First-principles data

Calculations on GaAl5N4As2 (P3m1) (+3% biaxial strain in the (0001) plane) with DFT (PBE) yield a cell length a of 3.501 Å, a c-axis lattice parameter of 16.89 Å, a calculated density of 3.803 g/cm³, an avg. NN distance r_NN of 2.016 Å, a shortest As–neighbor distance in the first coordination shell of 2.337 Å and a maximum distance from As to its first-shell neighbors of 2.495 Å.
With DFT (PBEsol), we obtain for MgNaHBr2 (Pmmm) (external pressure of 0.5 GPa) a cell length a of 3.692 Å, a unit-cell parameter b of 3.741 Å, a c-axis lattice parameter of 7.409 Å, a calculated density of 3.377 g/cm³, an avg. NN distance r_NN of 2.457 Å and a shortest H–neighbor distance in the first coordination shell of 1.846 Å.